| Formula | Symmetry | Case | Theory | Remark | Result |
|---|---|---|---|---|---|
| MgCdZn4O6 | Pmm2 | - | PET-OMat-S+D3(BJ) (machine-learned potential) | - | Hill-averaged shear modulus GH 33.62 GPa; modulus of elasticity (Hill average) 92.58 GPa; Poisson's ratio (Voigt–Reuss–Hill average) 0.377; aggregate compressional wave velocity VP 5.631 km s⁻¹; polycrystalline transverse sound velocity 2.504 km s⁻¹; θD from elastic constants 360.1 K |
| PoTeCl2 | C2/m, #12 | - | rev-vdW-DF2 | doubtful: it includes the strain energy of another functional's geometry | ΔH_mix relative to PoCl (C2/m) and TeCl (C2/m) -3.492 meV atom⁻¹ |
| Zr3MoSi2Ge2 | Pmm2 | - | SCAN+rVV10 | - | volume 17.6 Å3/atom |
| Be2CdZnSe4 | P3m1, #156 | - | r2SCAN+D3(BJ)-ATM | - | electron band mass 0.20 m_0 |
| PdPtNi2Te8 | C2/m | - | HSE06+D3(BJ) | - | formation enthalpy -0.40 eV per atom |
| AgCuCdSiSe4 | I-4, #82 | uniaxially strained by +2.4% along [110] | SevenNet-0 (machine-learned potential) | - | lowest zone-centre optic mode frequency (negative when imaginary) 35.37 cm-1 |
| KHSe | I4mm, #107 | - | vdW-DF2 | - | volume 28.2 Å3/atom |
| CsNaLi2Sn2S4 | Cm, #8 | - | MACE-MPA-0 (machine-learned potential) | - | volume 29.1 Å3/atom |